Simulation summary

* zircon-type hafnium orthosilicate, Sr replacing Si (Sr_Si): DFT (r2SCAN) (remark: this charge state isn't settled) distance from the Sr atom to its nearest neighbour, O (charge +4) 2.35 Å, displacement of the Sr atom from the lattice site (charge +4) 1.03 Å, distance from the Sr atom to its nearest neighbour, O (charge +3) 2.31 Å, displacement of the Sr atom from the lattice site (charge +3) 0.93 Å, distance from the Sr atom to its nearest neighbour, O (charge +2) 2.28 Å, displacement of the Sr atom from the lattice site (charge +2) 0.83 Å